First-principles data

DD-PBE0 + transition-state theory with r²SCAN prefactors gives V_O in a-In-Ga-Zn-O (In:Ga:Zn = 2:1:2) (number of atoms: 161, sample index: 7) (remark: a learned potential made the glass; not checked against measurements; the highest saddle's energy is only estimated) a log10 D (cm²/s) at 100 °C, q = +2 of -19.4, a log10 D (cm²/s) at 200 °C, q = +2 of -15.3, a log10 D (cm²/s) at 300 °C, q = +2 of -12.8 and a log10 D (cm²/s) at 400 °C, q = +2 of -11.0.
r²SCAN + transition-state theory gives interstitial hydrogen in amorphous indium gallium zinc oxide (In:Ga:Zn = 2:1:3) (number of atoms: 162, sample index: 7) (remark: a learned potential made the glass; the activation energy is too high, to judge by measurements) a log10 D (cm²/s) at 100 °C, q = +1 of -17.7, a log10 D (cm²/s) at 200 °C, q = +1 of -14.3, a log10 D (cm²/s) at 300 °C, q = +1 of -12.1 and a log10 D (cm²/s) at 400 °C, q = +1 of -10.5.
DD-PBE0 + transition-state theory with r²SCAN prefactors gives V_O in a-In-Ga-Zn-O (In:Ga:Zn = 3:1:1) (number of atoms: 168, sample index: 3) (remark: a learned potential made the glass; not checked against measurements; the highest saddle's energy is only estimated) a log10 D (cm²/s) at 100 °C, q = +2 of -19.9, a log10 D (cm²/s) at 200 °C, q = +2 of -15.8, a log10 D (cm²/s) at 300 °C, q = +2 of -13.2 and a log10 D (cm²/s) at 400 °C, q = +2 of -11.5.
r²SCAN + transition-state theory predicts that interstitial hydrogen in amorphous indium gallium zinc oxide (In:Ga:Zn = 1:4:1) (average of all samples) (remark: a learned potential made the glass; the activation energy is too high, to judge by measurements) has a log10 D (cm²/s) at 100 °C, q = +1 of -19.8, a log10 D (cm²/s) at 200 °C, q = +1 of -15.9, a log10 D (cm²/s) at 300 °C, q = +1 of -13.3 and a log10 D (cm²/s) at 400 °C, q = +1 of -11.5.
r²SCAN + transition-state theory gives an O vacancy in amorphous InGaZnO4 (cooled at 270 K/ps) (168-atom sample no. 1) (remark: a learned potential made the glass; not checked against measurements; corrected for the glass's own relaxation) a log10 D (cm²/s) at 100 °C, q = +2 of -20.7, a log10 D (cm²/s) at 200 °C, q = +2 of -16.6, a log10 D (cm²/s) at 300 °C, q = +2 of -13.9 and a log10 D (cm²/s) at 400 °C, q = +2 of -12.0.
DD-PBE0 + transition-state theory with r²SCAN prefactors predicts that interstitial H in amorphous Ga2O3 (180-atom sample no. 2) (remark: a learned potential made the glass; the activation energy is too high, to judge by measurements) has a log10 defect diffusivity (cm²/s), 100 °C, EF at conduction band minimum, trapping at q = -1 of -37.0, a log10 defect diffusivity (cm²/s), 200 °C, EF at conduction band minimum, trapping at q = -1 of -29.4, a log10 defect diffusivity (cm²/s), 300 °C, EF at conduction band minimum, trapping at q = -1 of -24.4 and a log10 defect diffusivity (cm²/s), 400 °C, EF at conduction band minimum, trapping at q = -1 of -20.9.
DD-PBE0 + transition-state theory with r²SCAN prefactors gives V_O in a-In-Ga-Zn-O (In:Ga:Zn = 1:1:2) (number of atoms: 162, sample index: 7) (remark: a learned potential made the glass; not checked against measurements; corrected for the glass's own relaxation) a log10 defect diffusivity (cm²/s), 100 °C, EF at conduction band minimum, trapping at q = 0 of -29.4, a log10 defect diffusivity (cm²/s), 200 °C, EF at conduction band minimum, trapping at q = 0 of -23.3, a log10 defect diffusivity (cm²/s), 300 °C, EF at conduction band minimum, trapping at q = 0 of -19.3 and a log10 defect diffusivity (cm²/s), 400 °C, EF at conduction band minimum, trapping at q = 0 of -16.5.
HSE06 + transition-state theory with r²SCAN prefactors gives V_O in a-In-Ga-Zn-O (In:Ga:Zn = 3:1:2) (number of atoms: 168, sample index: 2) (remark: a learned potential made the glass; not checked against measurements) a log10 D (cm²/s) at 100 °C, q = +2 of -21.5, a log10 D (cm²/s) at 200 °C, q = +2 of -17.3, a log10 D (cm²/s) at 300 °C, q = +2 of -14.7 and a log10 D (cm²/s) at 400 °C, q = +2 of -12.8.
HSE06 (relaxed in HSE06) + transition-state theory with r²SCAN prefactors predicts that interstitial hydrogen in amorphous indium gallium zinc oxide (In:Ga:Zn = 5:1:6) (number of atoms: 162, sample index: 4) (remark: a learned potential made the glass; the activation energy is too high, to judge by measurements) has a log10 D (cm²/s) at 100 °C, q = +1 of -15.1, a log10 D (cm²/s) at 200 °C, q = +1 of -12.2, a log10 D (cm²/s) at 300 °C, q = +1 of -10.3 and a log10 D (cm²/s) at 400 °C, q = +1 of -9.0.
HISS + transition-state theory with r²SCAN prefactors predicts that an O vacancy in amorphous In-Ga oxide (In:Ga = 1:5) (180-atom sample no. 7) (remark: a learned potential made the glass; not checked against measurements) has a log10 defect diffusivity (cm²/s), 100 °C, EF at conduction band minimum, trapping at q = 0 of -25.4, a log10 defect diffusivity (cm²/s), 200 °C, EF at conduction band minimum, trapping at q = 0 of -20.0, a log10 defect diffusivity (cm²/s), 300 °C, EF at conduction band minimum, trapping at q = 0 of -16.6 and a log10 defect diffusivity (cm²/s), 400 °C, EF at conduction band minimum, trapping at q = 0 of -14.2.
HISS + transition-state theory with r²SCAN prefactors gives an O vacancy in amorphous In-Ga-Zn oxide (In:Ga:Zn = 10:1:1) (177-atom sample no. 4) (remark: a learned potential made the glass; not checked against measurements; a lower path may be missing) a log10 D (cm²/s) at 100 °C, q = +2 of -19.8, a log10 D (cm²/s) at 200 °C, q = +2 of -16.0, a log10 D (cm²/s) at 300 °C, q = +2 of -13.6 and a log10 D (cm²/s) at 400 °C, q = +2 of -11.8.
HISS + transition-state theory with r²SCAN prefactors gives H interstitial in amorphous In-Zn-O (In:Zn = 1:3) (average of all samples) (remark: a learned potential made the glass; the activation energy is too high, to judge by measurements) a log10 defect diffusivity (cm²/s), 100 °C, EF at conduction band minimum, trapping at q = -1 of -19.3, a log10 defect diffusivity (cm²/s), 200 °C, EF at conduction band minimum, trapping at q = -1 of -15.4, a log10 defect diffusivity (cm²/s), 300 °C, EF at conduction band minimum, trapping at q = -1 of -12.9 and a log10 defect diffusivity (cm²/s), 400 °C, EF at conduction band minimum, trapping at q = -1 of -11.2.